DFT results

According to r2SCAN+rVV10, yttrium(III) selenide (space group No. 167) has a formation enthalpy of -2.16 eV per atom.
At the r2SCAN+U+rVV10 level, CoCl2 (space group I-42d) shows a formation enthalpy of -0.99 eV per atom. Measurements on CoCl2 (R-3m) find a formation enthalpy of -1.12 eV/atom (298 K).
According to r2SCAN+rVV10, BSF (space group No. 4) (non-spin-polarized) has a formation enthalpy of -1.54 eV per atom.
At the r2SCAN+rVV10 level, InNbF₈ (space group No. 4) shows a formation enthalpy of -3.13 eV per atom.
At the r2SCAN+rVV10 level, Cu₃VO₆ (space group No. 2) shows a formation enthalpy of -1.36 eV per atom.
According to DFT-r2SCAN, Ca2GeSiO6 (space group P21/c) has a formation enthalpy of -2.76 eV per atom.
According to r2SCAN+U, CoAlO3 (space group R32) has a formation enthalpy of -2.27 eV per atom.
At the DFT-r2SCAN level, ZrOsB₂ (space group No. 62) shows a formation enthalpy of -0.74 eV per atom.
According to DFT-r2SCAN, Os₁₂Ir₅B₁₇ (space group No. 156) has a formation enthalpy of -0.24 eV per atom.
According to DFT-r2SCAN, GaSiAsTe (space group No. 156) (non-spin-polarized) has a formation enthalpy of -0.19 eV per atom.
According to r2SCAN+rVV10, tungsten triselenide (space group No. 3) has a formation enthalpy of -0.41 eV per atom.
At the DFT-r2SCAN level, LaNi₃Sb₂O₁₂ (space group No. 147) shows a formation enthalpy of -1.55 eV per atom.
At the DFT-PBEsol level, Mg₂ScTi₂VN₆ (space group No. 156) shows a formation enthalpy of -1.51 eV per atom.
According to r2SCAN+rVV10, Co3MnSe4 (space group P-42m) has a formation enthalpy of -0.35 eV per atom.
According to DFT-PBEsol, Ta3Fe3BiSb2 (space group P3m1) has a formation enthalpy of -0.21 eV per atom.
According to DFT-r2SCAN, A-gadolinium oxide has a formation enthalpy of -3.69 eV per atom. In experiments on Gd2O3 (body-centred cubic, Ia-3), the formation enthalpy is -433.9 kcal/mol, or -3.763 eV/atom (298.15 K).